Computed values

With r²SCAN, we obtain for Na2HfF6 in P-1 a volume of 13.2 Å³/atom.